Calculated properties

At the r²SCAN level, oxygen-vacancy–chlorine complex near the amorphous SiO2/amorphous InGaZnO4 interface (model no. 2) (6.6 Å into the a-InGaZnO4 from interface 1) (remark: one site in one model; not checked against measurements) shows a binding energy (positive if bound) relative to a free Cl atom (charge +1 before and after) of 4.31 eV and a binding energy (positive if bound) relative to a free Cl atom (Fermi level at the CBM of amorphous InGaZnO4) of 3.92 eV.
According to r²SCAN ΔSCF on r²SCAN+rVV10 geometries, a surface Al atom (bonded to 6 Ru and 3 Al, and to Sn of the adsorbate; 0.1 Å below the adsorbate-free surface's top heavy atom; one of 2 alike) beside intact adsorbed Sn(NMe2)4 on bare (110) face of RuAl (adsorbate coverage of 1.00 per nm²) (remark: its lab check passed, but had no case like this; partly dissociated, with a bond stretched by over 18%; at best metastable, as a reacted form is lower) has a core-level Al 2p3/2 binding-energy shift (relative to the substrate's own line) of 0.10 eV, an initial-state part of the Al 2p3/2 shift (relative to the substrate's own line) of 0.29 eV and a final-state (screening) part of the Al 2p3/2 shift (relative to the substrate's own line) of -0.19 eV.
At the ωB97X-D3(BJ) level, gaseous TiHCl (name: chlorohydridotitanium) shows a zero-point energy of 0.145 eV.
According to LAK on r²SCAN geometries, a Zn atom (bonded to 5 O at 1.97 to 2.38 Å) in amorphous gallium zinc oxide with an atomic Ga:Zn ratio of 1:5 (pristine structure from quench run 2) (remark: such values missed their lab check; a learned potential made the glass) has a quadrupole coupling C_Q of ⁶⁷Zn of -13.2 MHz.
According to DD-PBE0 on HSE06 geometries, a nearest-neighbor V_Ga–Al_Ga pair in gallium nitride (charge -1, spin 1, about C1 symmetry, nucleus: Ga with 4 N at 1.93 to 1.98 Å, 1.93 Å from the atom with the most spin) (remark: the isotropic part lacks core polarization) has an isotropic ⁶⁹Ga hyperfine coupling a of -45.1 MHz and an axial ⁶⁹Ga hyperfine coupling b (A∥ = a + 2b) of 0.36 MHz.
According to RPBE//rev-vdW-DF2, CH3C(O)O on Cu(111) (remark: the same calculation in rev-vdW-DF2 missed its lab check) has a formation energy (against CH4(g), H2O(g) and H2(g)) of 2.70 eV.
According to r²SCAN-D4//ωB97X-D3(BJ), the gas-phase ion-pair formation e⁻ + AlMe2I → AlMe2⁺ + I⁻ + e⁻ (remark: not checked against measurements) has a thermochemical threshold energy at 0 K of 6.96 eV.
According to r²SCAN+rVV10, the etch step (*Si)SiF3 + HF(g) → *SiH + SiF4(g) (HF breaking the last Si-Si back bond; once the site has reacted with 2 HF) on Si(111) terminated with one H per outermost Si atom (1.15 nm² surface cell) has a length of the new Si-H bond in the product of 1.47 Å.
At the ωB97M(2)//PBE0-D3(BJ) level, the gas-phase reaction Ti(MeCp)(NMe2)3 → Ti(MeCp)H(NMe2)2 + MeN=CH2 (remark: not checked against measurements) shows a reaction enthalpy at 298 K of 173.2 kJ/mol.
According to PBEsol (partly with r²SCAN force constants) + T-matrix and Boltzmann transport, Be_C in 3C-silicon carbide (charge state +4, off-site Be (interstitial–vacancy-like), free-carrier scattering neglected, defect concentration 1×10²⁰ cm⁻³) (remark: the same calculation in r2SCAN missed its lab check on dopants that give free carriers; the defect's scattering is probably a little low; may not be converged in the phonon mesh; from a small supercell, whose images affect the defect strongly) has a lattice thermal conductivity at 300 K (free paths limited by boundaries to 20 nm) of 26.6 W/(m K), a lattice thermal conductivity at 300 K (free paths limited by boundaries to 100 nm) of 53.7 W/(m K) and a lattice thermal conductivity at 300 K (free paths limited by boundaries to 1000 nm) of 93.1 W/(m K).
At the a mean-field microkinetic model on rev-vdW-DF2 (worse than guessing on published processes) level, thermal ALD of Ir on Ir(111) from IrCl3, then O2, then H2 (doses: 10 Pa for 2 s then 100 Pa for 10 s then 100 Pa for 10 s, with 5 s purges) (remark: this model missed its lab check; the film may be impure; near this end, growth may be false, as a reactant would probably just condense) shows a lowest temperature of the ALD window (scanned from 50 to 400 °C) of 100 °C.
At the r²SCAN+rVV10 level, Al-substituted polar orthorhombic Hf0.5Zr0.5O2 with Al on 12.5% of cation sites and 3.12% of the O sites vacant to compensate it (coherently strained (001) film, 0% biaxial, disorder represented by one Hf14Zr14Al4O62 quasirandom cell, single ferroelectric domain, 1-axis long, 3-axis parallel to the fluorite-referenced polarization) (remark: not checked against measurements; a more distorted form of the stress-free polar phase is lower; linear only in small strains) shows a piezoelectric constant d33,f of a clamped film (along its normal) of -15.16 pm/V.
According to HSE06-D3(BJ)//r²SCAN+rVV10 with a ωB97M-V cluster correction, the etch step (*O)3SiBr + HF(g) + H2O(g) → (*O)2SiBrF + *OH + H2O(g) (HF breaking the Si-O back bond, with H2O as the proton's relay) on (101) surface of α-cristobalite SiO2 with a single-silanol density of 4.9 nm⁻² (1.63 nm² surface cell) (remark: r2SCAN+rVV10 missed its lab check on barriers; a better way to the gas may need less) has an overall barrier (largest rise from any state to a later one, desorption included) of 1.95 eV.
According to PBEsol, Ru_6/ML-MoS2 (ML = monolayer) (most stable cluster geometry obtained, surface reaction not included) (remark: the same calculation in r2SCAN+rVV10 missed its lab check; rests on an intact structure that is metastable against reacting with the surface; its magnetic state differs between methods) has an energy to split into adsorbed clusters of 4 and 2 atoms of 2.05 eV.
At the r²SCAN with spin–orbit coupling + Boltzmann transport with a constant mean free path level, full-Heusler Ni2HfSn (at the r2SCAN equilibrium geometry) (remark: not checked against measurements) shows a transverse orbital magnetoresistance Δρ/ρ (averaged over three axes, with field times mean free path at 100 T nm) of 0.61 %, a transverse orbital magnetoresistance Δρ/ρ (averaged over three axes, with field times mean free path at 1000 T nm) of 38 %, a longitudinal orbital magnetoresistance Δρ/ρ (averaged over three axes, with field times mean free path at 100 T nm) of 0.14 % and a longitudinal orbital magnetoresistance Δρ/ρ (averaged over three axes, with field times mean free path at 1000 T nm) of 2.7 %.
At the PBEsol level, wurtzite AlN with 33.3% Er on the cation sublattice (zero stress, one Al32Er16N48 special quasirandom structure (SQS), single-domain) (remark: not checked against measurements) shows a piezoelectric constant e33 of 2.19 C/m², a piezoelectric constant e31 of -0.77 C/m², a piezoelectric constant e15 of -0.37 C/m² and a piezoelectric constant e31,f of a clamped film of -2.03 C/m².
According to transition-state theory on ωB97M-V//r²SCAN+rVV10, the reaction Mo(CO)6 → Mo(CO)5* + CO at a full inhibitor layer of butylamine (bound by BuNH2 → C4H11N*; 1.7 per nm²) on amorphous Si3N4 with 4.3 NH2 and 4.3 NH per nm² (1.16 nm² cell, gas at 10 Pa) (remark: not checked against measurements; its edge-sharing tetrahedra may be unusually reactive; one patch of a glass that a learned potential made; the reference layer relaxed to a lower form; the slab has a lower form; with estimated vibrations) has a log10 of the net rate per site in s⁻¹, ignoring competing reactions (150 °C) of -6.2, a log10 of the net rate per site in s⁻¹, ignoring competing reactions (250 °C) of -5.0 and a log10 of the net rate per site in s⁻¹, ignoring competing reactions (350 °C) of -4.2.
At the PBE0-D3(BJ)//ωB97X-D3(BJ) level, the gas-phase dissociative electron attachment e⁻ + Ta(allyl)Cl4 → Ta(allyl)Cl3 + Cl⁻ (remark: not checked against measurements) shows a thermochemical threshold energy at 0 K of -0.25 eV.
According to B3LYP-D4/C-PCM, the intermediate in the aqueous cleavage of the Si-O bond of Si(OSiH3)2(CH3)-OSiH3 (a cluster model of a low-k organosilicate) by water (helped by F⁻) (3 further explicit waters, etchant at 1 mol/L, associative path; at this point: adduct) has a Si-O distance (bond to the leaving group) of 1.665 Å.
At the LDA level, a 5-layer stack of WSe2 in AbA CaC BcB CbC BcB stacking (site letters run upward through the stack, cations lowercase and anions uppercase) (remark: not checked against measurements) shows a mean electrostatic potential at layer 2's atoms minus layer 1's (from the bottom) of 77.6 mV, a mean electrostatic potential at layer 3's atoms minus layer 2's (from the bottom) of 64.1 mV, a mean electrostatic potential at layer 4's atoms minus layer 3's (from the bottom) of 1.2 mV and a mean electrostatic potential at layer 5's atoms minus layer 4's (from the bottom) of -13.1 mV.
At the HSE06 on r²SCAN geometries level, an O atom (bonded to 2 In and 1 Ga; to 1 In and 1 Ga without the defect; 3.53 Å from the defect) at interstitial H (charge +1; as a hydroxyl; nearest metals Zn at 2.4 Å, In at 2.6 Å, In at 2.7 Å, Zn at 2.9 Å and Zn at 3.0 Å) in melt-quenched amorphous InGaZnO4 (quench rate 3 K/ps) (remark: such values missed their lab check; a learned potential made the glass) shows a quadrupole coupling C_Q of ¹⁷O of -4.71 MHz.
At the r²SCAN level, vacant O site near the boundary between Al2O3 and GaN(0001) (2.7 Å into the amorphous Al2O3 from interface 1, the Ga face, (0001), of GaN against Al2O3, total charge 0, reaction: the O vacancy + H2 → 2 H on its cations) (remark: one path at one site in one model; not checked against measurements) shows an energy of the transition state relative to the neutral site alone and H2 in the gas of 0.96 eV and an energy of the final state relative to the neutral site alone and H2 in the gas of -0.79 eV.
According to ωB97M-V/SMD//B3LYP-D4 with 12 explicit outer waters plus a DLPNO-CCSD(T) correction found without them, the aqueous equilibrium [In(H2O)6]³⁺ + H2NSO3⁻ ⇌ [In(H2NSO3)(H2O)5]²⁺ + H2O (ligand, in any protonation state: sulfamate) (remark: the same calculation in ωB97M-V/SMD missed its lab check; the method's mean absolute error on like measurements is 2.3 log units) has a log10 of the binding constant at 25 °C of 0.2.
According to r²SCAN+rVV10, a surface O atom (bonded to H and 3 Ti; donating an H bond to Br; level with the adsorbate-free surface's top heavy atom) beside reacted HBr (split into Br (with no bond to the surface) and H (on O)) on TiN(111), with a full layer of O in the places of the next N, and H on one O in three (coverage 1.08 per nm²) (remark: an idealized termination; other products may be lower) has a bond length O-H of 1.06 Å, a shortest bond length O-Ti of 2.06 Å, a longest bond length O-Ti of 2.08 Å and a hydrogen-bond length from H to its acceptor (donated to Br) of 1.89 Å.